First-principles data

* triclinic Sc2Si4O11 (P-1): rVV10 formation energy per atom -3.02 eV atom⁻¹
* tetragonal Y2SiMoO8 (I-4), under biaxial strain of -1.2% in the (001) plane: r2SCAN+D3(BJ)-ATM lowest zone-center optical phonon frequency (negative if imaginary) 78.50 cm^-1, mean high-frequency relative permittivity 4.309, directionally averaged long-wavelength refractive index 2.076, linear birefringence (e-ray index minus o-ray index) -0.081
* orthorhombic MgSn2Sb2 (Cmc21): HSE06 calculated electronic band gap 0.00 eV
* cubic Cs2NaAlF6 (Fm-3m), -1% biaxial strain in the (001) plane: PBEsol E_strain 0.469 meV atom⁻¹, average in-plane stress (σ_xx + σ_yy)/2 (tensile > 0) -0.482 GPa
* orthorhombic Cs2Pt3Se4 (Fmmm): PBEsol θ_D from elastic constants 115.8 K
* rhombohedral Ag2Li2SrP2 (R-3m): LDA average volume per atom 17.4 Å³/atom
* tetragonal SrAuSi3 (I4mm): LDA formation energy per atom -0.47 eV atom⁻¹
* Hg2ZnSSe2 (Cm): PBEsol max. Γ phonon freq. (computed cell) 267.3 cm^-1
* trigonal KTlS (P3m1): PBEsol+D3(BJ) elastic constant C13 18.99 GPa, elastic constant C33 35.33 GPa, elastic constant C44 14.55 GPa, polycrystalline Poisson's ratio ν (Hill average) 0.308, longitudinal wave velocity of the polycrystalline aggregate 2.704 km s⁻¹, polycrystalline transverse sound velocity 1.423 km s⁻¹
* tetragonal Cd2Zn3S4Se (I-4m2): r2SCAN (remark: without LO-TO splitting) top zone-centre optical mode 316 cm^-1
* monoclinic FrAgCu2TeSe (C2/m), superlattice, 2/2 stacking: PBEsol (remark: doubtful) mean high-frequency relative permittivity 5.860, directionally averaged long-wavelength refractive index 2.421
* orthorhombic AsNO (I212121), lattice fixed to that of PNO: PBEsol calculated electronic band gap 2.27 eV
* W2Ti2GeSi7 (P4mm): MACE-MPA-0 (machine-learned potential) average volume per atom 13.8 Å³/atom
* cubic CaPdF6 (Fm-3m), +3% biaxial (111) strain at constant perpendicular cell length: LC-ωPBE calculated electronic band gap 10.06 eV
* tetragonal WPt2Cu (P4/mmm), +1.5% biaxial (100) strain at constant perpendicular cell length: r2SCAN mean distance to the closest neighbouring atom 2.727 angstrom, smallest first-neighbour distance of copper 2.718 angstrom, maximum distance from Cu to its first-shell neighbors 2.821 angstrom
* monoclinic InGaSSe2 (Cc): PBEsol formation energy per atom -0.53 eV atom⁻¹